Calculations on the (10-10) surface of Ta2V3Si (P63/mmc) with r²SCAN yield a surface energy of 2.64 J m⁻².